Computed values

crystal; case; functional; remark; vertical defect level above the valence band edge of amorphous La₂O₃, charge state +1 to +2 [eV]; ΔQ (+2/+1) [amu^½ Å]
V_O near the a-La₂O₃/a-SiO₂ interface; interface 2, depth 4.9 Å into a-La₂O₃, 4 lanthanum neighbors; HSE06; "one site in one model; the glass itself may hold the carrier; the defect moves or rebonds away from this site; a lower structure may be missing; this method missed its lab check; includes rebonding"; 2.42; 16.2